Computed values

| Crystal | Symmetry | Functional | Formation energy from the elements [eV/atom] |
|---|---|---|---|
| triclinic ordered NbI2.5Br1.5 | P1 | r²SCAN+D4 | -0.76 |
| monoclinic Be2H2S3O12 | C2 | DFT-PBE | -1.53 |